DFT results

At the transition-state theory on RPBE with r2SCAN+rVV10's prefactor level, a single Ti adatom at a close-packed step on vicinal Au(100) (remark: the same calculation in r2SCAN+rVV10 missed its lab check on barriers; a lower site may have been missed; the adatom is metastable, as it's lower once it enters or rearranges the surface) shows an edge-diffusion jump rate per path along the base of the step at 25 °C of 7.3e+07 s⁻¹, an edge-diffusion jump rate per path along the base of the step at 100 °C of 6.6e+08 s⁻¹, an edge-diffusion jump rate per path along the base of the step at 250 °C of 8.2e+09 s⁻¹ and an edge-diffusion jump rate per path along the base of the step at 400 °C of 3.3e+10 s⁻¹.
According to transition-state theory on r2SCAN+rVV10, a single Zr adatom at a square-microfacet (A-type) step on the Ag(111) surface (remark: this method missed its lab check on barriers; the adatom is metastable, as it's lower once it enters or rearranges the surface; functionals disagree on its spin) has an edge-diffusion jump rate per path along the base of the step at 25 °C of 1.1e+08 s⁻¹, an edge-diffusion jump rate per path along the base of the step at 100 °C of 8.2e+08 s⁻¹, an edge-diffusion jump rate per path along the base of the step at 250 °C of 8.1e+09 s⁻¹ and an edge-diffusion jump rate per path along the base of the step at 400 °C of 2.9e+10 s⁻¹.